DFT-LDA gives anatase TiO2 with 2 Er for Ti and 1 O vacancy in 8 formula units (lowest arrangement found, stress-free, space group P1, the ideal anatase cell's axes a ≤ b, single domain at 0 K and fixed strain) (remark: the same calculation in r2SCAN+rVV10 missed its lab check; the anatase cell is probably only metastable) an induced polarization ΔP at E = 1 MV/cm in the more polarizable sense of b of 2.05 μC/cm² and a stored energy density at 1 MV/cm along the b axis for the softer field polarity of 1.03 J/cm³.